First-principles data

| Compound | System | Theory | Remark | Result |
|---|---|---|---|---|
| OH-terminated α-cristobalite SiO2(101), 4.9 single SiOH/nm² | reaction O-SiHCl2* + O3 → O-SiCl2(OOOH)* (oxidant's insertion; following O-H* + SiHCl3 → O-SiHCl2* + HCl; the grafted Si is bonded to one O of the surface), cell cross-section 1.63 nm² parallel to the surface | r2SCAN+rVV10 | not checked against measurements | adsorption energy of the reactant before it reacts (negative values mean binding) -0.29 eV; energy of the product relative to the separated reactants -3.60 eV; reaction energy at the most stable site found, from separated reactants to product -3.88 eV |
| otherwise Cl-terminated Si(001)-(2×1) | reaction B(CH3)3(g) → B(CH3)2* + CH3* (dissociative adsorption) at the two atoms of one dimer (bare Si and bare Si), calculated in a cell of 2.36 square nanometers | HSE06-D3(BJ)//r2SCAN+rVV10 | not checked against measurements | ΔE_ads of the pre-reaction complex (negative when bound) -0.48 eV; energy of reaction from isolated reactants to product -2.32 eV |
| Ge(100)-(2×1), with one OH and one H on each dimer, and every OH on the same side of the row | reaction O-H* + Zr(NMe2)4 → O-Zr(NMe2)3* + HNMe2 (first ligand exchange), 1.28 nm² cell | RPBE//r2SCAN+rVV10 | not checked against measurements | adsorption energy of the reactant before it reacts (negative values mean binding) 0.62 eV; energy of reaction between isolated reactants and isolated products -0.59 eV; overall reaction energy at the best site found, separated reactants to separated products -0.73 eV; energy of reaction from isolated reactants to adsorbed products, before any product desorbs -0.38 eV; energy cost of desorbing the gaseous product from the surface -0.22 eV |